Computed values

GGA-PBEsol run on CsK2Cl3 (P-3m1) finished: B_0 = 17 GPa